Simulation summary

According to DFT-r2SCAN, Sn-site In (In<sub>Sn</sub>) in tetragonal SnO (charge -1, atom: O with 3 Sn at 2.17 to 2.19 Å and 1 In at 2.39 Å, 2.4 Å from the defect) has a ground-state q<sub>Bader</sub>(O) of -1.31 e and a defect-induced change in the Bader charge on oxygen of 0.01 e.

At the PBEsol at r2SCAN's lattice level, an O interstitial paired with interstitial H (O<sub>i</sub>–H<sub>i</sub>) in polar orthorhombic HfO<sub>2</sub> (space group Pca2<sub>1</sub>) (charge +1, at a 3-fold site of O, C1 symmetry, local vibrational mode: the highest of 4, mainly a stretch of O-H) (remark: the structure may be metastable in r2SCAN) shows a harmonic vibrational wavenumber of 3423 1/cm.

At the harmonic transition-state theory on rev-vdW-DF2 level, the elementary step SiHN(C(CH<sub>3</sub>)(NCH(CH<sub>3</sub>)<sub>2</sub>))(CH(CH<sub>3</sub>)<sub>2</sub>)* → SiN(C(CH<sub>3</sub>)(NCH(CH<sub>3</sub>)<sub>2</sub>))(CH(CH<sub>3</sub>)<sub>2</sub>)* + H* over NiSi<sub>2</sub>(111) with Si termination (remark: this method missed its lab check on barriers) shows a decadic logarithm of the forward rate coefficient in s⁻¹ at 200 °C of 8.7, a decadic logarithm of the forward rate coefficient in s⁻¹ at 300 °C of 9.4, a decadic logarithm of the forward rate coefficient in s⁻¹ at 400 °C of 9.9 and a log10(k<sub>rev</sub>/s⁻¹) at 300 °C, per site at unit coverages of 8.9.

At the r2SCAN molecular dynamics level, the recoil ejection of Mg from the surface of bare MgO(100) (kick along the outward normal to the Mg atom, which has 5 Mg-O bonds to the surface and lies 0.04 Å below the highest atom, 1.41 nm² cell at 0 K) (remark: not checked against measurements) shows an estimated outward translational energy of the desorbed Mg atom after a recoil of 12.64 eV of 0.16 eV, an estimated outward translational energy of the desorbed Mg atom after a recoil of 13.34 eV of 0.86 eV and an estimated outward translational energy of the desorbed Mg atom after a recoil of 15.94 eV of 3.48 eV.

At the harmonic transition-state theory on RPBE//rev-vdW-DF2 level, the reaction RhF6* + AlI3* → RhF5* + AlFI3* on Al/Rh-terminated RhAl(110) (remark: an adsorbate has partly split; no saddle, as the path falls straight to the products; further bonds break past the saddle) shows a log10(k<sub>rev</sub>/s⁻¹) at 300 °C, per site at unit coverages of -25.3.

According to scalar-relativistic r2SCAN, an isolated pair of neutral Na and Tl atoms (lowest electronic state found, relative to the separate atoms) (remark: not checked against measurements) has an interaction potential at an internuclear distance of 0.6 Å of 757.0 eV, an interaction potential at an internuclear distance of 0.7 Å of 448.9 eV and an interaction potential at an internuclear distance of 0.8 Å of 280.4 eV.

At the DFT-PBEsol level, rutile TiO2 ((100) film at +1% biaxial strain, space group Pnn2, the ideal rutile cell's axes) (remark: not checked against measurements; functionals disagree on whether it's polar; undoped rutile TiO2 comes out much too soft) shows an average a-axis polar displacement of titanium atoms of 0.000 Å, a mean polar off-centring of titanium along the b axis of 0.000 Å and an average polar displacement of Ti along c of 0.071 Å.

According to r2SCAN+rVV10, a single Ag adatom on one layer of pseudomorphic Ag on W(110) (remark: the clean slab's structure differs between functionals; the added element's arrangement is assumed) has a shortest distance to an Ag atom at the transition state of the lowest-barrier hop of 2.65 Å, an adatom height at the transition state of the easiest hop, relative to the clean surface's outermost atom of 2.15 Å, a QTAIM (Bader) charge at the saddle point of the lowest-barrier hop of 0.00 e and an unsigned Hirshfeld spin moment of the adatom in the transition state for the easiest hop of 0.00 Bohr magnetons.

According to binary-encounter-Bethe (BEB) theory on Hartree-Fock orbitals with an ωB97M-V threshold, gaseous VMe3 (name: trimethylvanadium) (remark: not checked against measurements; Hartree-Fock's electronic state may differ from DFT's) has a σ<sub>max</sub> (total electron-impact ionization) of 13.4 Å² and an electron ionization (EI) cross-section peak energy of 72 eV.

At the DFT-r2SCAN level, an In atom (bonded to 6 O; 3.35 Å from the defect) at an O vacancy holding one H (charge +1; as H on metal; the missing O was bonded to 3 In; nearest metals In at 1.6 Å, In at 2.2 Å, In at 2.4 Å, In at 3.1 Å and In at 3.8 Å) in amorphous In<sub>2</sub>O<sub>3</sub> (a-In<sub>2</sub>O<sub>3</sub>) (remark: such values missed their lab check, which had only other elements; a learned potential made the glass; includes a lasting rearrangement of the glass) shows a ¹¹⁵In nuclear quadrupole coupling constant (C_Q) of 231 MHz and a quadrupolar asymmetry parameter η<sub>Q</sub> of 0.33.

According to B2GP-PLYP-D3(BJ)//ωB97X-D3(BJ), the gas-phase dissociative ionization e⁻ + AlH3(NMe3) → AlH3⁺ + NMe3 + 2 e⁻ (remark: not checked against measurements) has a thermochemical threshold E<sub>th</sub>(0 K) of 11.70 eV.

At the PW6B95-D3(BJ)//ωB97X-D3(BJ) level, the gas-phase reaction Al(CH3)3 + Si(OH)(CH3)(OSiH3)2 → Al(OSi(CH3)(OSiH3)2)(CH3)2 + CH4 (second reactant: a molecular model of a silanol beside a methyl; surface modeled: a low-k organosilicate) (remark: not checked against measurements; the new group bends back onto the metal, which a surface may not allow) shows an enthalpy change of the reaction at 298 K of -188.0 kJ/mol.

At the LAK ΔSCF on r2SCAN geometries level, an O atom (neighbours Ga at 1.86 Å (which has 4 O), Zn at 2.01 Å (3 O), Zn at 2.04 Å (4 O), In at 2.56 Å (6 O); 2.45 Å from the defect) at an O vacancy (charge +2; the missing O was bonded to 2 Ga and 2 Zn; nearest metals Zn at 2.1 Å, Ga at 2.3 Å, Ga at 2.4 Å, Zn at 2.4 Å and Ga at 2.9 Å) in amorphous InGaZnO4 of low density (5.53 g/cm³) (remark: not checked against measurements; a learned potential made the glass; without the cell's charged background, about 0.2 eV higher per unit of positive charge) shows an O 1s core-level binding energy shift relative to the O average in the defect-free film of 0.03 eV.

At the r2SCAN+rVV10 level, a surface Si atom (bonded to H, 3 Co and 3 Si, and to Si of the adsorbate; 0.1 Å below the adsorbate-free surface's top heavy atom) beside reacted SiHCl3 (split into Cl2Si (on Co and Si), H (on Si) and Cl (on Co and Si)) on uncovered (111) face of CoSi<sub>2</sub> with a terminal silicon–cobalt–silicon trilayer (adsorbed at an areal density of 0.91/nm²) (remark: other products may be lower) shows an internuclear distance of the silicon-hydrogen bond of 1.61 Å, a shortest Si–Co bond of 2.23 Å, a Si-Co bond length (max) of 2.30 Å, a shortest Si–Si bond of 2.53 Å, an upper end of the Si–Si bond-length range of 2.61 Å and a Si–Si_ads bond length of 2.46 Å.

According to detailed balance with unit sticking on rev-vdW-DF2, N<sub>2</sub> on the Ru/Si-terminated CsCl-type RuSi(110) surface (remark: this method missed its lab check on binding energies) has a common logarithm of the desorption rate coefficient k<sub>des</sub> in s⁻¹ at 200 °C of 10.1, a common logarithm of the desorption rate coefficient k<sub>des</sub> in s⁻¹ at 300 °C of 11.0 and a common logarithm of the desorption rate coefficient k<sub>des</sub> in s⁻¹ at 400 °C of 11.6.

At the PBEsol ΔSCF on r2SCAN+rVV10 geometries level, a surface Al atom (bonded to F and 4 O, and to N of the adsorbate; 1.7 Å below the adsorbate-free surface's top heavy atom) beside intact adsorbed NH3 on non-crystalline Al<sub>2</sub>O<sub>3</sub> carrying 7.2 fluorine atoms per nm² of surface (adsorbed at an areal density of 0.90/nm²) (remark: its lab check passed, but had no case like this; one small patch, and a learned potential made the glass; the surface is metastable, as it has a lower form; its calibration, in a metal, may not carry over; a bond of the surface opens) shows a binding energy E<sub>b</sub> of the aluminum 2p3/2 level with respect to the vacuum level of the surface without adsorbates (calibrated to one measured line) of 81.41 eV.